## ordered CsBr0.6I0.4 (#12)
DFT-HSE06 results
calculated largest Eg near the Fermi energy: 4.928 eV
calculated energy separation between the highest filled and lowest empty states: 4.928 eV

## Ba5Bi2O2 (#12), tin dopant on a bismuth site, 1 of 8 replaced
HSE12s results
calculated largest Eg near the Fermi energy: 0.661 eV
calculated energy separation between the highest filled and lowest empty states: 0.661 eV
total magnetic moment per cell: 1 Bohr magnetons
maximum local spin moment: 0.363 Bohr magnetons

## lithium oxide (#225)
CAM-B3LYP results
calculated largest Eg near the Fermi energy: 10.05 eV
calculated energy separation between the highest filled and lowest empty states: 10.05 eV
measured: band gap 8.0 eV (single crystal)

## Ra2PdO3 (Immm), neutral O vacancy (next to 1 Pd), 30-atom cell
DFT-HSE06 results
calculated largest Eg near the Fermi energy: 1.224 eV
calculated energy separation between the highest filled and lowest empty states: 1.224 eV

## Ca5P3H (P63/mcm)
PBE0 results
calculated largest Eg near the Fermi energy: 2.005 eV
calculated energy separation between the highest filled and lowest empty states: 2.005 eV

## YScN2 (#65)
DFT-HSE06 results
calculated largest Eg near the Fermi energy: 1.001 eV
calculated energy separation between the highest filled and lowest empty states: 1.001 eV

## 4H-zinc sulfide (#186), tin dopant on a zinc site (site 1 of 2), 6.25% Sn doping
DFT-HSE06 results
calculated largest Eg near the Fermi energy: 1.562 eV
calculated energy separation between the highest filled and lowest empty states: 1.562 eV
measured: undoped ZnS (4H, P63mc): band gap 3.85 eV

## RbP2H3O6 (#2), silicon dopant on a phosphorus site (site 2 of 2), 1 of 4 replaced
GW (G₀W₀@r2SCAN) results
calculated largest Eg near the Fermi energy: 3.974 eV
calculated energy separation between the highest filled and lowest empty states: 3.498 eV